Calculated properties

* HfZrTi2O8 (C222): DFT-PBE energy relative to the composition-weighted average of HfTiO$_4$ and ZrTiO$_4$ in their I$\bar{4}$m2 forms 0.298 meV per atom